Q: What does HSE06 on r2SCAN geometries give for an O atom (bonded to 1 In, 1 Ga and 1 Zn; 3.60 Å from the defect) at an O vacancy (charge +2; the missing O was bonded to 1 In, 2 Ga and 1 Zn; nearest metals Ga at 2.3 Å, In at 2.4 Å, Ga at 2.5 Å, Ga at 2.8 Å and Zn at 2.9 Å) in amorphous InGaZnO$_{4}$ (remark: such values missed their lab check; a learned potential made the glass)?
A: The nuclear quadrupole coupling constant C_Q of ¹⁷O is 4.88 MHz.